DFT results

At the SevenNet-0 (machine-learned potential) level, BaSeBr (Immm) (remark: without LO-TO splitting) shows a top optical phonon of 269 cm⁻¹.
According to MACE-MPA-0+D3(BJ) (machine-learned potential), InGaSeTe (P3m1) (-1.5% biaxial strain in the (0001) plane, other dimensions held) (remark: without LO-TO splitting) has a top optical phonon of 250 cm⁻¹.
At the SevenNet-l3i5 (machine-learned potential) level, Zr₂MoPt (Fm3̄m) (remark: without LO-TO splitting) shows a top optical phonon of 185 cm⁻¹.
According to SevenNet-l3i5 (machine-learned potential), HfZr₂TiN₄ (Pmmm) (remark: without LO-TO splitting) has a top optical phonon of 541 cm⁻¹.
At the GAM level, YRh₂NiB (P4/mmm) (remark: without LO-TO splitting) shows a top optical phonon of 591 cm⁻¹.
According to PET-OMat-S (machine-learned potential), MgLaAuGa (F-43m) (remark: without LO-TO splitting) has a top optical phonon of 169 cm⁻¹.
At the GGA-PBEsol level, Li4HgN2 (R-3m) (remark: without LO-TO splitting) shows a top optical phonon of 643 cm⁻¹.
At the r²SCAN level, ZnHfN2 (I-42d) (+1.6% biaxial strain in the (001) plane) (remark: without LO-TO splitting) shows a top optical phonon of 744 cm⁻¹.
At the r²SCAN level, Ag₂CuSiTe₄ (I4̄2m) (remark: without LO-TO splitting) shows a top optical phonon of 320 cm⁻¹.
According to EAM (force field), PdAg₅ (Cmmm) (+2.4% biaxial strain in the (100) plane, other dimensions held) (remark: without LO-TO splitting) has a top optical phonon of 161 cm⁻¹.
According to HISS, LaTiAu₂Ga (I4̄m2) (remark: without LO-TO splitting) has a top optical phonon of 214 cm⁻¹.
According to GGA-PBEsol, Ti₂AgB₂ (Cmmm) (remark: without LO-TO splitting) has a top optical phonon of 878 cm⁻¹.
According to PET-OMat-S+D3(BJ) (machine-learned potential), Ba₃Ga₂WO₉ (P3̄m1) (remark: without LO-TO splitting) has a top optical phonon of 780 cm⁻¹.
According to r²SCAN, Ba₂IrAuN (P4/mmm) (remark: without LO-TO splitting) has a top optical phonon of 802 cm⁻¹.
According to r²SCAN, Hf2SiO (P63/mmc) (+0.5% biaxial strain in the (0001) plane) (remark: without LO-TO splitting) has a top optical phonon of 454 cm⁻¹.
According to GGA-PBEsol, PtSi₂ (Pnnm) (remark: without LO-TO splitting) has a top optical phonon of 444 cm⁻¹.